1. lone copper adatom at a close-packed step on Cu(100) whose edge has silver in every second site: r2SCAN+rVV10 (remark: the adatom is metastable, as it's lower once it enters or rearranges the surface; the added element's arrangement is assumed) relative energy of the lower-edge step site (terrace = 0) -0.511 eV
2. single Ir adatom at an A-type step on Ir(111) with 50% Bi in the edge row, at every other site: RPBE (remark: the adatom is metastable, as it's lower once it enters or rearranges the surface; the added element's arrangement is assumed) relative energy of the lower-edge step site (terrace = 0) -1.052 eV
3. single adsorbed Ru atom at a B step on Ru(0001) with a triangular microfacet and an ordered Sn in every third edge site: r2SCAN+rVV10 (remark: the program warned about an electronic state; functionals disagree on its spin; the slab's magnetism may be an artefact; the added element's arrangement is assumed) relative energy of the lower-edge step site (terrace = 0) -0.599 eV
4. single cobalt adatom at the B-type step edge, with its triangular microfacet, on rhodium (111): RPBE relative energy of the lower-edge step site (terrace = 0) -0.606 eV
5. lone molybdenum adatom at a close-packed step on Mo(110) whose edge has titanium in every second site: RPBE (remark: the adatom is metastable, as it's lower once it enters or rearranges the surface; the added element's arrangement is assumed) relative energy of the lower-edge step site (terrace = 0) -0.663 eV